| formula | space group | functional | incompressibility [GPa] |
|---|---|---|---|
| MoTe4Br | P-1 | r²SCAN+rVV10 | 24 |